Simulation summary

| Compound | Symmetry | System | Theory | Remark | Result |
|---|---|---|---|---|---|
| SnGaN₂ | R3̄m, #166 | at 7.5 GPa | GGA-PBE | - | average DOS within approximately ±0.2 eV of the Fermi level 0.221 states/eV per atom; Fermi velocity averaged over the Fermi surface 8.475 10⁵ m/s |
| CuCo | C2/m, #12 | - | GGA-PBE | - | average DOS within approximately ±0.2 eV of the Fermi level 0.851 states/eV per atom; Fermi velocity averaged over the Fermi surface 3.089 10⁵ m/s; spin polarisation of the electronic states near the Fermi level -60.92 %; maximum site-projected spin moment 1.694 μ_B |
| VZr2S3Se3 | P3m1 | - | GGA-PBEsol | - | average DOS within approximately ±0.2 eV of the Fermi level 0.265 states/eV per atom; spin polarisation of the electronic states near the Fermi level 55.11 %; maximum site-projected spin moment 1.162 μ_B |
| Ni₂Ta | I4/mmm, #139 | - | r²SCAN | - | average DOS within approximately ±0.2 eV of the Fermi level 0.394 states/eV per atom; Fermi velocity averaged over the Fermi surface 4.527 10⁵ m/s |
| Cr₂TiHfN₄ | P2/m, #10 | on the lattice of HfTiV2N4 | SCAN | doubtful | average DOS within approximately ±0.2 eV of the Fermi level 0.213 states/eV per atom; spin polarisation of the electronic states near the Fermi level -84.16 %; maximum site-projected spin moment 2.502 μ_B |
| Ni₂SrSb₂ | P4̄m2, #115 | - | GGA-PBE | doubtful | average DOS within approximately ±0.2 eV of the Fermi level 0.513 states/eV per atom |
| AgInCuSn | Pm | - | GGA-PBEsol | - | average DOS within approximately ±0.2 eV of the Fermi level 0.337 states/eV per atom |
| GaZn₂Li₂Sb | R3m, #160 | - | vdW-DF | - | average DOS within approximately ±0.2 eV of the Fermi level 0.234 states/eV per atom |
| Ti₄AlC₂Bi | P6̄m2, #187 | on the lattice of Ti4AlC2Sb | GGA-PBE | - | average DOS within approximately ±0.2 eV of the Fermi level 0.419 states/eV per atom |
| MnCo₂Fe₃ | P4/mmm, #123 | - | revPBE | - | average DOS within approximately ±0.2 eV of the Fermi level 0.726 states/eV per atom; spin polarisation of the electronic states near the Fermi level 30.41 %; maximum site-projected spin moment 2.815 μ_B |
| NbZrSrBaO₆ | F4̄3m, #216 | - | SCAN | - | average DOS within approximately ±0.2 eV of the Fermi level 0.217 states/eV per atom |
| Fe2PdPt | P3m1 | - | r²SCAN | - | average DOS within approximately ±0.2 eV of the Fermi level 0.787 states/eV per atom; Fermi velocity averaged over the Fermi surface 3.864 10⁵ m/s; spin polarisation of the electronic states near the Fermi level -61.13 %; maximum site-projected spin moment 3.073 μ_B |
| Pd₂CoNb₃Ge₃ | Amm2, #38 | - | GGA-PBE | - | average DOS within approximately ±0.2 eV of the Fermi level 0.803 states/eV per atom |
| Sn₃Ge₃Si₄ | Imm2, #44 | +1.5% uniaxial strain along [010] | GGA-PBE | - | average DOS within approximately ±0.2 eV of the Fermi level 0.106 states/eV per atom; strain energy 1.501 meV per atom; tension-positive uniaxial stress 1.188 GPa |
| AlPtMo₆ | Pm3̄, #200 | -1.5% uniaxial strain along [110] | GGA-PBEsol | - | average DOS within approximately ±0.2 eV of the Fermi level 0.517 states/eV per atom; strain energy 3.350 meV per atom; tension-positive uniaxial stress -4.693 GPa |
| InYP₂ | P4/mmm, #123 | - | GGA-PBEsol | - | average DOS within approximately ±0.2 eV of the Fermi level 0.362 states/eV per atom; Fermi velocity averaged over the Fermi surface 5.506 10⁵ m/s |
| SbTe3 | R3m | at 4 GPa | GGA-PBEsol | - | average DOS within approximately ±0.2 eV of the Fermi level 0.612 states/eV per atom; Fermi velocity averaged over the Fermi surface 8.261 10⁵ m/s |
| ReMoS₃Se | P3m1, #156 | - | PBE+D3(BJ) | - | average DOS within approximately ±0.2 eV of the Fermi level 0.407 states/eV per atom |
| Ag2Cu2Al | I4mm | -2.4% biaxial strain in the (001) plane | r2SCAN+rVV10 | - | average DOS within approximately ±0.2 eV of the Fermi level 0.253 states/eV per atom |
| LiAg3 | Pm-3m | - | LDA | doubtful | average DOS within approximately ±0.2 eV of the Fermi level 0.320 states/eV per atom; Fermi velocity averaged over the Fermi surface 9.561 10⁵ m/s |
| rutile-type iridium(IV) oxide | - | - | GGA-PBE | - | average DOS within approximately ±0.2 eV of the Fermi level 0.479 states/eV per atom |
| AgRu₂Nb | Fm3̄m, #225 | - | GGA-PBEsol | - | average DOS within approximately ±0.2 eV of the Fermi level 1.219 states/eV per atom; Fermi velocity averaged over the Fermi surface 3.314 10⁵ m/s |
| NbTaCN | P3m1, #156 | at 5 GPa | PW91 | - | average DOS within approximately ±0.2 eV of the Fermi level 0.403 states/eV per atom; Fermi velocity averaged over the Fermi surface 4.507 10⁵ m/s |
| rock-salt zirconium(IV) carbide | - | at 5 GPa | GGA-PBE | - | average DOS within approximately ±0.2 eV of the Fermi level 0.151 states/eV per atom; Fermi velocity averaged over the Fermi surface 5.658 10⁵ m/s |